Ir_4 cluster adsorbed on Ag(111), lowest total energy among the structures sampled, no cluster-surface reaction by r²SCAN+rVV10 (remark: this method missed its lab check) → binding energy per atom against isolated adatoms (positive if bound) 1.88 eV, energy to detach one atom as an isolated adatom 3.11 eV, energy per atom relative to the bulk metal 2.42 eV, binding energy per atom against free atoms (positive if bound) 5.16 eV, energy to split into adsorbed clusters of 2 and 2 atoms 3.33 eV
2-atom ruthenium nucleus on the surface of monolayer WS2, lowest total energy among the structures sampled, no cluster-surface reaction by r²SCAN+rVV10 (remark: this method missed its lab check; rests on an intact structure that is metastable against reacting with the surface) → binding energy per atom against isolated adatoms (positive if bound) 0.37 eV, energy to detach one atom as an isolated adatom 0.73 eV, energy per atom relative to the bulk metal 3.78 eV, binding energy per atom against free atoms (positive if bound) 2.89 eV
Sb_4 cluster on α-cristobalite SiO2(101) with 4.9 single silanols per nm², lowest total energy among the structures sampled, no cluster-surface reaction by rev-vdW-DF2 (remark: the same calculation in r2SCAN+rVV10 missed its lab check) → binding energy per atom against isolated adatoms (positive if bound) 2.34 eV, energy to detach one atom as an isolated adatom 3.81 eV, binding energy per atom against free atoms (positive if bound) 2.53 eV, energy to split into adsorbed clusters of 2 and 2 atoms 2.78 eV
Pt_6 cluster adsorbed on Ti(0001), lowest total energy among the structures sampled, no cluster-surface reaction by RPBE (remark: the same calculation in r2SCAN+rVV10 missed its lab check; a larger cell may hold a lower, longer shape; the slab's magnetism may be an artefact) → binding energy per atom against isolated adatoms (positive if bound) -0.11 eV, energy to detach one atom as an isolated adatom -0.19 eV, energy per atom relative to the bulk metal -1.64 eV, binding energy per atom against free atoms (positive if bound) 6.47 eV, energy to split into adsorbed clusters of 4 and 2 atoms -0.14 eV, energy to split into adsorbed clusters of 3 and 3 atoms -0.34 eV
Al_4 cluster adsorbed on Cu(111), lowest total energy among the structures sampled, no cluster-surface reaction by r²SCAN+rVV10 (remark: this method missed its lab check; a larger cell may hold a lower, longer shape) → binding energy per atom against isolated adatoms (positive if bound) 0.34 eV, energy to detach one atom as an isolated adatom 0.53 eV, energy per atom relative to the bulk metal 0.07 eV, binding energy per atom against free atoms (positive if bound) 3.67 eV, energy to split into adsorbed clusters of 2 and 2 atoms 0.72 eV
Ta_4 cluster adsorbed on Co(0001), lowest total energy among the structures sampled, no cluster-surface reaction by RPBE (remark: the same calculation in r2SCAN+rVV10 missed its lab check) → binding energy per atom against isolated adatoms (positive if bound) 0.31 eV, energy to detach one atom as an isolated adatom 0.58 eV, energy per atom relative to the bulk metal 1.16 eV, binding energy per atom against free atoms (positive if bound) 6.32 eV, energy to split into adsorbed clusters of 2 and 2 atoms 1.23 eV
Ru_5 cluster adsorbed on Pt(111), lowest total energy among the structures sampled, no cluster-surface reaction by DFT (PBEsol) (remark: the same calculation in r2SCAN+rVV10 missed its lab check) → binding energy per atom against isolated adatoms (positive if bound) 0.96 eV, energy to detach one atom as an isolated adatom 1.19 eV, energy per atom relative to the bulk metal 1.54 eV, binding energy per atom against free atoms (positive if bound) 6.23 eV, energy to split into adsorbed clusters of 3 and 2 atoms 1.81 eV
4-atom aluminum cluster supported on hydroxylated α-Al2O3(0001) bearing 15.3 bridging OH per square nanometre, lowest total energy among the structures sampled, no cluster-surface reaction by r²SCAN+rVV10 (remark: this method missed its lab check; may include a change of the surface itself) → binding energy per atom against isolated adatoms (positive if bound) 0.99 eV, energy per atom relative to the bulk metal 1.43 eV, binding energy per atom against free atoms (positive if bound) 2.30 eV, energy to split into adsorbed clusters of 2 and 2 atoms 2.76 eV
cluster of 4 In atoms on freestanding single-layer MoS2 with one S vacancy per 16 top-layer S sites, lowest total energy among the structures sampled, no cluster-surface reaction by r²SCAN+rVV10 (remark: this method missed its lab check; each separated part has a vacancy of its own; the flat form isn't level) → binding energy per atom against isolated adatoms (positive if bound) -0.28 eV, energy to detach one atom as an isolated adatom -0.34 eV, energy to split into adsorbed clusters of 2 and 2 atoms -0.46 eV
adsorbed Cu4 cluster on the basal plane of monolayer 1T-SnS2, lowest total energy among the structures sampled, no cluster-surface reaction by HSE06+D3(BJ)//r²SCAN+rVV10 (remark: the same calculation in r2SCAN+rVV10 missed its lab check; rests on an intact structure that is metastable against reacting with the surface; the flat form isn't level) → binding energy per atom against isolated adatoms (positive if bound) -0.24 eV, binding energy per atom against free atoms (positive if bound) 2.43 eV, energy to split into adsorbed clusters of 2 and 2 atoms -0.52 eV
Au_2 cluster adsorbed on Ir(111), lowest total energy among the structures sampled, no cluster-surface reaction by RPBE (remark: the same calculation in r2SCAN+rVV10 missed its lab check) → binding energy per atom against isolated adatoms (positive if bound) 0.02 eV, energy to detach one atom as an isolated adatom 0.05 eV, energy per atom relative to the bulk metal 0.02 eV, binding energy per atom against free atoms (positive if bound) 2.44 eV
Au_3 cluster adsorbed on Al(111), lowest total energy among the structures sampled, no cluster-surface reaction by DFT (PBEsol) (remark: the same calculation in r2SCAN+rVV10 missed its lab check) → binding energy per atom against isolated adatoms (positive if bound) 0.14 eV, energy to detach one atom as an isolated adatom 0.22 eV, energy per atom relative to the bulk metal -0.18 eV, binding energy per atom against free atoms (positive if bound) 3.91 eV